Formula  Case  Method  Remark  Minimum adsorbate–surface C–Mo distance [Å]  Minimum adsorbate–surface O–Mo distance [Å]  Longest intra-adsorbate C-H bond length [Å]  Carbon–oxygen bond length in the adsorbate [Å]  Oxygen–hydrogen bond length in the adsorbate [Å]
CH2OH on acac-precovered Mo(321) (1.8 acac/nm²)  1.67 nm² cell, acac: acetylacetonate  rev-vdW-DF2  the layer has a lower arrangement that the search missed  2.34  2.21  1.11  1.47  1.00